formula, symmetry, method, average volume per atom [A^3/atom]
LaTiPt2Ge2, P-3m1, SevenNet-l3i5 (machine-learned potential), 19.5